Simulation summary

Q: What does rMS-RPBEl give for a substitutional gallium impurity at the palladium site (Ga$_{\mathrm{Pd}}$) in Pd$_2$Ti (#139) (1 in 18)?
A: The density of states within about 0.4 eV of the Fermi level is 0.552 states/eV per atom.